DFT results

triclinic Sb3AsO4F4 in P1, #1 | WC (remark: doubtful: it includes the strain energy of another functional's geometry) | mixing enthalpy with respect to P21 AsOF and P21 SbOF: 24.02 meV per atom